Computed values

| formula | symmetry | theory | formation energy [eV/atom] |
|---|---|---|---|
| orthorhombic ReZn$_5$Al | Immm, no. 71 | r²SCAN | -0.09 |